Q: What does r²SCAN + a Boltzmann size-effect model give for rock-salt TiN (monocrystalline with (110) top facet, current flow along [1-10], zero surface specularity) (remark: not checked against measurements; its bulk resistivity comes from a calculation that missed its lab check)?
A: The resistivity of a 5 nm wide square wire at 295 K is 28.3 μΩ cm, the resistivity of a 10 nm wide square wire at 295 K is 21.9 μΩ cm and the resistivity of a 20 nm wide square wire at 295 K is 19.0 μΩ cm.

Task: estimate the HSE06 result for a stack of SiO2 on 3C-SiC(001) (interface (2)) (remark: one small model of the interface; this method missed its lab check).
Answer: valence band offset (VBM of 3C-SiC less that of amorphous SiO2) 2.10 eV and conduction band offset (CBM of amorphous SiO2 less that of 3C-SiC) 3.15 eV

Task: estimate the HSE06 on r²SCAN geometries result for a Zn atom (bonded to 4 O; 2.50 Å from the defect) at interstitial H (charge +1; as a hydroxyl; nearest metals Ga at 2.5 Å, Zn at 2.5 Å, In at 3.0 Å, Ga at 3.4 Å and In at 3.4 Å) in non-crystalline In–Ga–Zn oxide with [In]:[Ga]:[Zn] = 1:4:1 (remark: such values missed their lab check; a learned potential made the glass).
Answer: ⁶⁷Zn quadrupolar coupling constant C_Q 23.0 MHz

Task: estimate the transition-state theory on ωB97M(2)//PBE0-D3(BJ) result for the gas-phase reaction PbEt2 → PbHEt + C2H4 (remark: not checked against measurements; the saddle lies below the separated products).
Answer: log10 k∞ (s⁻¹) at 200 °C 1.6, log10 k∞ (s⁻¹) at 300 °C 3.7 and log10 k∞ (s⁻¹) at 400 °C 5.1

Task: estimate the PBEsol result for anti-site disordering in Ni2Al3 (P-3m1, No. 164) (degree of long-range order η = 0.75, 1 for perfect order, 0 for a random alloy).
Answer: mass per unit volume 4.80 g/cc and (V − V_perfect)/V_perfect at equal number of lattice sites (uncertainty ≥ 0.5 pp) 1.9 %

Task: estimate the transition-state theory on optB88-vdW//r²SCAN+rVV10 result for HfCl4 adsorbed on a full inhibitor layer of butylphosphonic acid (bound by BuPO3H2 + OH* → PC4H10O3* + H2O; 5.4 per nm²) on amorphous Al2O3 with 7.2 OH per nm² (1.11 nm² cell) (remark: not checked against measurements; one patch of a glass that a learned potential made; the reference layer relaxed to a lower form; the slab has a lower form; with estimated vibrations).
Answer: log10 of the rate coefficient for molecular desorption in s⁻¹ at 150 °C 11.2, log10 of the rate coefficient for molecular desorption in s⁻¹ at 250 °C 12.2 and log10 of the rate coefficient for molecular desorption in s⁻¹ at 350 °C 12.9

Q: What does r²SCAN+rVV10+SOC give for F_ad on free-standing ML GaS (remark: the same atoms are lower as another defect; such values missed their lab check)?
A: The (+/0) charge transition level above the VBM is 1.06 eV, the donor ionization energy (+/0) is 1.74 eV, the ε(+1/0) − E_vac is -5.43 eV, the acceptor ionization energy (0/-) is 1.64 eV, the (0/-) charge transition level below the CBM is 1.16 eV and the ε(0/-1) − E_vac is -4.85 eV.

Task: estimate the LAK on r²SCAN geometries result for a Ga atom (bonded to 5 O at 1.81 to 2.16 Å) in non-crystalline In–Ga–Zn oxide with [In]:[Ga]:[Zn] = 2:1:1 (defect-free, melt-quenched sample 7) (remark: such values missed their lab check; a learned potential made the glass).
Answer: ⁷¹Ga NMR quadrupolar coupling parameter C_Q 19.2 MHz

Task: estimate the PBE0-D3(BJ) result for the gas-phase reaction Se(OtBu)2 → Se(OH)(OtBu) + Me2C=CH2 (remark: not checked against measurements).
Answer: ΔH‡_298K for a single step 204.3 kJ mol⁻¹ and single-step entropy of the transition state relative to the reactants at 298 K and 1 bar 23 J/(mol K)

Task: estimate the HSE06 result for host Zn-O bond close to the interface of an amorphous Al2O3 film on amorphous InGa3Zn2O8 (0.5 Å into the amorphous InGa3Zn2O8 from interface 2, total charge 0, reaction: among the atoms of Zn-O + H2O, a step that breaks O-Al, Al-O and O-H and forms In-O, O-Al and O-H) (remark: one path at one site in one model; not checked against measurements).
Answer: total-energy change from initial to final state 0.25 eV

Q: What does CCSD(T)//ωB97X-D3(BJ) give for gaseous IrMe(CO)2 (name: dicarbonyl(methyl)iridium) (remark: not checked against measurements)?
A: The vertical IP is 8.84 eV, the adiabatic ionization energy (AIE) is 8.10 eV, the vertical electron affinity (VEA) is 1.36 eV, the adiabatic electron affinity is 1.72 eV and the vertical detachment energy of the anion is 2.04 eV.

Task: estimate the HSE06 result for interstitial O near the interface of amorphous Al2O3 on amorphous InGaZnO4 (5.3 Å into the amorphous InGaZnO4 from interface 2, bonded to 1 Ga + 1 O + 1 Zn at charge +2, bonded to 1 Ga + 2 In at charge -2) (remark: one site in one model; the glass itself may hold the carrier; not converged with the cell's size; its depth differs with its charge; this method missed its lab check; includes rebonding).
Answer: mass-weighted displacement ΔQ between charge states 0 and -2 17.3 amu^½ Å

Q: What does HSE06 on r²SCAN geometries give for an In atom (neighbours O at 2.06, 2.18, 2.21, 2.34 and 2.52 Å; H at 1.76 Å; nearest metal Ga at 3.25 Å; 1.76 Å from the defect) at interstitial H (charge -1; as H on metal; nearest metals In at 1.8 Å, In at 2.2 Å, Ga at 2.3 Å, In at 2.6 Å and Ga at 3.5 Å) in amorphous In-Ga oxide (In:Ga = 2:1) (remark: such values missed their lab check, which had only other elements; a learned potential made the glass; usually not the lowest form at this charge; the sign means little, as η is near 1)?
A: The quadrupole coupling constant C_Q of ¹¹⁵In is -401 MHz and the quadrupole asymmetry parameter η is 0.97.

Q: What does ωB97M-V//ωB97X-D3(BJ) give for gaseous TiCl2(O2CH) (name: dichloro(formato)titanium) (remark: not checked against measurements)?
A: The adiabatic electron affinity is 1.67 eV.

Task: estimate the LAK ΔSCF on r²SCAN geometries result for a Ga atom (with a share of the trapped electrons; neighbours O at 1.89, 1.91 and 1.94 Å; nearest metal Zn at 2.70 Å; 1.74 Å from the defect) at an O vacancy (charge 0; the missing O was bonded to 2 In, 1 Ga and 1 Zn; nearest metals Zn at 1.7 Å, Ga at 1.7 Å, In at 2.6 Å, In at 3.0 Å and In at 3.7 Å) in non-crystalline In–Ga–Zn oxide with [In]:[Ga]:[Zn] = 3:2:1 (remark: not checked against measurements; a learned potential made the glass).
Answer: Ga 2p core-level binding energy shift relative to the Ga average in the defect-free film -0.73 eV

Q: What does r²SCAN+rVV10 give for adsorbed Ti cluster of size n = 2 on an isolated MoS2 monolayer with a 1/16 fraction of S vacancies in its top S plane (lowest in energy among the flat-lying isomers) (remark: the flat form isn't level)?
A: The minimum Ti-Ti interatomic distance in the cluster is 2.68 Å, the min. distance to a surface sulfur atom is 2.40 Å, the net atomic charge summed over the cluster, Bader method is 1.78 e, the sum of the Hirshfeld spin moments of the cluster atoms is 1.5 μ_B and the cluster–support adhesion energy, E_adh (gas-phase cluster fixed in the adsorbed geometry as reference, positive for binding) is 6.84 eV.

Task: estimate the PBEsol (partly with r²SCAN force constants) + T-matrix and Boltzmann transport result for B_i in diamond (C) ([defect] = 1×10²⁰ cm⁻³, q = -1, ignoring scattering from mobile carriers) (remark: the same calculation in r2SCAN missed its lab check on dopants that give free carriers; from a small supercell, whose images affect the defect strongly).
Answer: average inverse relaxation time for phonon-defect scattering at 4 THz 0.38 ns⁻¹, average inverse relaxation time for phonon-defect scattering at 6 THz 2.4 ns⁻¹, average inverse relaxation time for phonon-defect scattering at 8 THz 12 ns⁻¹, average inverse relaxation time for phonon-defect scattering at 12 THz 190 ns⁻¹, average inverse relaxation time for phonon-defect scattering at 16 THz 140 ns⁻¹ and average inverse relaxation time for phonon-defect scattering at 24 THz 98 ns⁻¹

Q: What does r²SCAN+rVV10 give for oxygen-deficient ferroelectric o-phase Hf0.25Zr0.75O2 (Pca2_1), uncompensated, O-site vacancy fraction 4.69% (σ = 0, single SQS configuration, Zr24Hf8O61)?
A: The mean Bader charge on Hf atoms is 2.71 e, the mean Bader charge on Zr atoms is 2.54 e and the mean Bader charge on O atoms is -1.36 e.

Task: estimate the PBEsol result for wurtzite Al0.75Sc0.25N with B on 8.33% of the cation sites ((0001) film at +1% biaxial strain, one quasi-random Al32Sc12B4N48 cell, single domain) (remark: not checked against measurements).
Answer: e33 2.71 C m⁻², e31 -0.57 C m⁻², e15 -0.20 C m⁻² and substrate-clamped piezoelectric coefficient (e31,f) -2.20 C m⁻²

Task: estimate the optB88-vdW//r²SCAN+rVV10 result for the reaction NH2* + BuSH → SBu* + NH3 (BuSH = butanethiol) on NH2/NH3-terminated AlN(0001), with NH2 on 3/4 and NH3 on 1/4 of the topmost Al atoms (1.00 nm² supercell) (remark: r2SCAN+rVV10 missed its lab check on barriers; the polar slab has an unscreened field; the saddle may be that of another motion).
Answer: transition-state energy relative to the adsorbed state 1.90 eV and ΔE‡ relative to the separated reactants 1.24 eV

Task: estimate the rev-vdW-DF2 result for an ordered monolayer of the phosphonic acid C8H19O3P (R-PO(OH)2 → RPO3H* + ½ H2, R = octyl) on clean cobalt (0001) surface (remark: this kind of calculation missed its lab check).
Answer: SAM packing density with the lowest energy per adsorbate (3.17 vs 3.81 vs 4.76) 4.76 molecules/nm²

Q: What does a collision-limit estimate on ωB97M(2)//PBE0-D3(BJ) give for the gas-phase reaction HfCp(NEt2)3 → HfCp(NEt2)2 + NEt2 (remark: not checked against measurements)?
A: The upper-limit estimate of log10(k_∞ / s⁻¹) at T = 200 °C is -20.5, the upper-limit estimate of log10(k_∞ / s⁻¹) at T = 300 °C is -13.2 and the upper-limit estimate of log10(k_∞ / s⁻¹) at T = 400 °C is -8.2.

Q: What does B3LYP-D4/C-PCM give for Int2 (GaF2(H2O)-OGa(OH)2(H2O) + H3PO4, Ga–O cleavage, Ga2O3 cluster model, aq.) (3 further explicit waters, etchant at 1 mol/L, a path on which the metal first binds the new group; at this point: with the bond whole and a new group other than water on the metal)?
A: The Ga–O_LG distance (LG: leaving group) is 2.000 Å.

Task: estimate the r²SCAN-D4//ωB97X-D3(BJ) result for the gas-phase ion-pair formation e⁻ + InMe2(StBu) → InMe(StBu)⁺ + CH3⁻ + e⁻ (remark: not checked against measurements).
Answer: thermodynamic threshold energy at 0 K 8.63 eV